First-principles data

r²SCAN, with a whole hole predicts that Ag2CdSiTe3S in Cm (element: S, hole: whole) has a position of the first maximum in the first derivative of the full-core-hole S K-edge XAS spectrum of 2471.0 eV, a S K-edge first-peak energy with a full core hole of 2473.8 eV, a cross-section σ at the first sulfur K-edge NEXAFS peak with a full 1s hole of 0.151 Mb and an energy of the strongest S K-edge peak (full core hole) of 2473.8 eV.